beta-SnS [Cmcm] by DFT (r2SCAN) => theoretical minimum direct band gap 0.890 eV [observed: SnS (orthorhombic, Pnma): smallest direct gap 1.3 eV]
LiAgSiSe3 [Cc], at 6 GPa by GLLB-SC => theoretical minimum direct band gap 1.200 eV